First-principles data

Q: What does PET-MAD-S 1.6 (machine-learned potential) give for Ag3TiF7 (R3m) (+1% uniaxial strain along [11-20])?
A: The V/N is 13.2 Å^3/atom.

Q: What does LDA give for Ga4AlSbAs4 (R3m)?
A: The V/N is 23.4 Å^3/atom.

Q: What does AM05 give for KBeSb (P-6m2)?
A: The V/N is 27.5 Å^3/atom.

Q: What does LDA give for Sc4ZrCu (P4/mmm)?
A: The V/N is 20.2 Å^3/atom.